rhombohedral Bi2Te3 (space group R-3m), C on Bi's site by HSE06 hybrid DFT → closest carbon–tellurium distance, charge state +3 2.07 Å, displacement of C from the lattice site in charge state +3 1.42 Å, closest carbon–tellurium distance, charge state +1 2.06 Å, displacement of C from the lattice site in charge state +1 1.44 Å, closest carbon–tellurium distance, charge state 0 2.11 Å, displacement of C from the lattice site in charge state 0 1.25 Å
trigonal Te (space group P3121), interstitial C by HSE06 hybrid DFT → closest carbon–tellurium distance, charge state +2 2.04 Å, closest carbon–tellurium distance, charge state +1 2.04 Å, closest carbon–tellurium distance, charge state 0 2.04 Å, closest carbon–tellurium distance, charge state -1 2.04 Å, closest carbon–tellurium distance, charge state -2 2.03 Å